| formula | symmetry | system | method | remark | formation energy per atom [eV per atom] |
|---|---|---|---|---|---|
| ordered PtS1.4Se0.6 | P3m1 | P3m1-ordered, unlike-pair fraction 30% | MACE-MPA-0 (machine-learned potential) | doubtful: it includes the strain energy of another functional's geometry | -0.3 |